First-principles data

At the r2SCAN+rVV10 level, Fm-3m Pt(100) on F-43m SiC(100) shows a minimum distance across the interface d_min of 1.98 angstrom and an interface dipole barrier of -0.731 eV.